DFT results

| crystal | space group | case | method | remark | result |
|---|---|---|---|---|---|
| Ba2IrCoCd4 | Amm2 | - | LDA | - | DOS within ~0.2 eV of EF 0.808 states/eV per atom; spin polarization around the Fermi energy -27.33 %; highest spin moment of any atom 0.798 μ_B |
| La2Ag3Pd | Pmm2 | cell parameters taken from La2Ag3Ni | r²SCAN+rVV10 | - | DOS within ~0.2 eV of EF 0.699 states/eV per atom |
| CrCo2PdN | P4/mmm | +2.4% axial strain in the [001] direction | PBEsol+SOC | - | DOS within ~0.2 eV of EF 1.242 states/eV per atom; highest spin moment of any atom 2.226 μ_B; largest magnitude of the atomic orbital moment μL 0.019 μ_B |
| BaAg2SbSi | I4mm | - | r2SCAN | - | DOS within ~0.2 eV of EF 0.254 states/eV per atom |
| PdTaF6 | Fm-3m | - | LDA | - | DOS within ~0.2 eV of EF 0.946 states/eV per atom |
| Ta2IrCo3Ni2 | Cmmm | - | vdW-DF-cx | - | DOS within ~0.2 eV of EF 0.677 states/eV per atom; spin polarization around the Fermi energy -41.97 %; highest spin moment of any atom 0.421 μ_B |
| Co7Rh | Imm2 | - | PBEsol | doubtful: the average over energy may be far from the value at the Fermi level itself, and can even change the other way | DOS within ~0.2 eV of EF 0.970 states/eV per atom |
| Cu2Ag7 | P-31m | pressurized to 6 GPa | rMS-RPBEl | - | DOS within ~0.2 eV of EF 0.234 states/eV per atom |